Computed values

At the HSE06 level, MgHg3S4 in P3m1 shows a lowest zone-center optical phonon frequency (negative if imaginary) of 24.46 cm^-1.

At the SCAN+rVV10 level, TaW3Mo4 in Pmmm shows a density of states within about 0.2 eV of the Fermi energy of 0.492 states/eV per atom.

According to r2SCAN-L, PbSn3Se4 in Cmmm has an average volume per atom of 28.2 Å³/atom.

At the PET-OMat-S (machine-learned potential) level, Al4PAs2Sb in I-42m (uniaxial strain ε = +1% along [100]) shows an energy relative to the unstrained structure of 0.544 meV atom⁻¹ and a σ_uniaxial (tensile > 0) of 0.709 GPa.